First-principles data

Crystal & Space group & Case & Method & Average outward displacement of the defect's nearest neighbors [Å] & Largest host-atom relaxation distance [Å] \\
\hline
Hf2CuAs4 & P-4m2 & neutral As-on-Cu antisite, 28-atom cell & r2SCAN & 0.148 & 0.174 \\
MgHfRhGa & F-43m & neutral Hf vacancy, 32-atom cell & r2SCAN & -0.471 & 0.903 \\
ZrPtSSe3 & Pm & neutral S-on-Se antisite (site 3 of 3), 24-atom cell & r²SCAN+D3(BJ) & -0.018 & 0.032 \\
AuAg$_4$Ga & Amm2 & neutral Au-on-Ga antisite, calculated in a cell of 36 atoms & r2SCAN & 0.012 & 0.114 \\